Simulation summary

Calculations on rhombohedral In2Ga3P4Sb (R3m) (+0.8% isotropic strain within the (0001) plane) with PET-MAD-S 1.6 (machine-learned potential) yield a strain energy E_s of 1.252 meV per atom and a mean in-plane normal stress in the tension-positive convention of 1.052 GPa.
With PET-OMat-S (machine-learned potential), we obtain for orthorhombic intermetallic TiNbGaAl (Pmmm) (+2% isotropic strain within the (100) plane) a strain energy E_s of 5.108 meV per atom and a mean in-plane normal stress in the tension-positive convention of 2.215 GPa.
Calculations on rhombohedral ZnIn2TiO6 (zinc indium titanium oxide) (R3) (ε_[0001] = -1.5%, uniaxial) with vdW-DF-cx yield a strain energy E_s of 1.363 meV per atom and a σ_uniaxial (tensile > 0) of -2.225 GPa.
With CAM-B3LYP, we obtain for chalcopyrite AgTlSe2 (-2.25% (100) biaxial strain, out-of-plane dimension fixed) a strain energy E_s of 9.737 meV per atom and a mean in-plane normal stress in the tension-positive convention of -2.466 GPa.
With MACE-MPA-0 (machine-learned potential), we obtain for rhombohedral RbCd4P2As (R-3m) (+1% isotropic strain within the (0001) plane) a strain energy E_s of 1.373 meV per atom and a mean in-plane normal stress in the tension-positive convention of 0.809 GPa.
Calculations on BC8 Si (+1% isotropic strain within the (110) plane) with GGA-PBEsol yield a strain energy E_s of 2.188 meV per atom and a mean in-plane normal stress in the tension-positive convention of 1.986 GPa.
Calculations on monoclinic Pb3SnS4 (lead tin sulfide) (C2/m) (+1.5% isotropic strain within the (001) plane) with optPBE-vdW yield a strain energy E_s of 3.621 meV per atom and a mean in-plane normal stress in the tension-positive convention of 1.467 GPa.
With r2SCAN meta-GGA, we obtain for wurtzite ZnSe (P63mc) (+1% axial strain along [11-20] at fixed cross-section) a strain energy E_s of 0.744 meV per atom and a σ_uniaxial (tensile > 0) of 1.039 GPa.
Calculations on InAl3P2Sb2 (Cm) (+2% biaxial strain in the (001) plane, other dimensions held) with GGA-PBEsol yield a strain energy E_s of 9.087 meV per atom and a mean in-plane normal stress in the tension-positive convention of 2.729 GPa.
With GGA-PBEsol, we obtain for trigonal Hg2SeTe (P3m1) (+2.25% axial strain along [1-100] at fixed cross-section) a strain energy E_s of 3.032 meV per atom and a σ_uniaxial (tensile > 0) of 1.371 GPa.
With CHGNet 0.3.0 (machine-learned potential), we obtain for orthorhombic BaPbLu4O8 (barium lead lutetium oxide) (Amm2) (+3% (001) biaxial strain, out-of-plane dimension fixed) a strain energy E_s of 17.62 meV per atom and a mean in-plane normal stress in the tension-positive convention of 6.415 GPa.
Calculations on orthorhombic B3As2Sb (Imm2) (-2.4% isotropic strain within the (010) plane) with PET-OMat-S (machine-learned potential) yield a strain energy E_s of 15.93 meV per atom and a mean in-plane normal stress in the tension-positive convention of -7.188 GPa.
With optB88-vdW, we obtain for rock-salt YN (Fm-3m) (-3% uniaxial strain along [001]) a strain energy E_s of 14.26 meV per atom and a σ_uniaxial (tensile > 0) of -10.78 GPa.
Calculations on rhombohedral Cd3ZnSeTe3 (R3m) (-0.75% isotropic strain within the (10-10) plane) with r2SCAN+D3(BJ)-ATM yield a strain energy E_s of 0.800 meV per atom and a mean in-plane normal stress in the tension-positive convention of -0.544 GPa.
With BEEF-vdW, we obtain for Ge2N2O (Cmc21) (+2% uniaxial strain along [010], other dimensions held) a strain energy E_s of 2.431 meV per atom and a σ_uniaxial (tensile > 0) of 2.993 GPa.
Calculations on rhombohedral Si5C3 (R3m) (ε_[0001] = -1%, uniaxial) with Tersoff (force field) yield a strain energy E_s of 1.456 meV per atom and a σ_uniaxial (tensile > 0) of -3.892 GPa.
With Tersoff (force field), we obtain for 2H-SiC (P63mc) (-0.75% biaxial strain in the (11-20) plane) a strain energy E_s of 2.077 meV per atom and a mean in-plane normal stress in the tension-positive convention of -4.458 GPa.
With r2SCAN meta-GGA, we obtain for orthorhombic Ba2In2O5 (barium indium oxide) (Ima2) (ε_[100] = -1.2%, uniaxial) a strain energy E_s of 0.686 meV per atom and a σ_uniaxial (tensile > 0) of -1.085 GPa.
With SevenNet-0 (machine-learned potential), we obtain for trigonal SnSiC (P-3m1) (ε_[1-100] = -3%, uniaxial) a strain energy E_s of 2.918 meV per atom and a σ_uniaxial (tensile > 0) of -1.518 GPa.
With r2SCAN meta-GGA, we obtain for monoclinic In4AlSb3P2 (Cm) (+1% (001) biaxial strain, out-of-plane dimension fixed) a strain energy E_s of 2.267 meV per atom and a mean in-plane normal stress in the tension-positive convention of 1.185 GPa.
With r2SCAN+SOC, we obtain for monoclinic Cs2K3NaH4F2 (C2) (+1.5% (001) biaxial strain, out-of-plane dimension fixed) a strain energy E_s of 1.317 meV per atom and a mean in-plane normal stress in the tension-positive convention of 0.583 GPa.
With MACE-MPA-0 (machine-learned potential), we obtain for orthorhombic intermetallic Ir2RhAl3 (Cmmm) (-1% isotropic strain within the (001) plane) a strain energy E_s of 2.826 meV per atom and a mean in-plane normal stress in the tension-positive convention of -3.297 GPa.
With PET-OMat-S (machine-learned potential), we obtain for Ta4NiIr7 (C2/m) (+2% biaxial strain in the (001) plane) a strain energy E_s of 17.15 meV per atom and a mean in-plane normal stress in the tension-positive convention of 8.512 GPa.
Calculations on alpha-SnS (Pnma) (+3% biaxial strain in the (100) plane, other dimensions held) with r2SCAN meta-GGA yield a strain energy E_s of 10.42 meV per atom and a mean in-plane normal stress in the tension-positive convention of 2.066 GPa.